{"compound": "isolated slab with 6 metal-atom layers built from bulk ferroelectric Pca21 HfO2 in the (111) orientation", "system": "polar axis c, bare", "method": "r²SCAN+rVV10", "remark": "not checked against measurements", "⟨d_M–O⟩ for μ_2-O at the negative polar surface [Å]": 1.98, "average Bader charge of O bonded to 2 cations at the negative polar face [e]": -1.25, "⟨d_M–O⟩ for μ_3-O at the negative polar surface [Å]": 2.13, "average Bader charge of O bonded to 3 cations at the negative polar face [e]": -1.33, "⟨d_M–O⟩ for μ_4-O at the negative polar surface [Å]": 2.19, "average Bader charge of O bonded to 4 cations at the negative polar face [e]": -1.33}
{"compound": "isolated slab with 4 metal-atom layers built from bulk ferroelectric Pca21 Hf0.5Zr0.5O2 in the (011) orientation", "system": "polar axis c, Hf and Zr in alternate planes, bare", "method": "r²SCAN+rVV10", "remark": "not checked against measurements; it may have no barrier to the lower form; only metastable", "mean d(M–O_2c) at the P⁺ surface [Å]": 2.00, "average net atomic charge (Bader) of oxygen with 2 cation neighbors at the polarization's positive face [e]": -1.26, "mean d(M–O_3c) at the P⁺ surface [Å]": 2.14, "average net atomic charge (Bader) of oxygen with 3 cation neighbors at the polarization's positive face [e]": -1.33}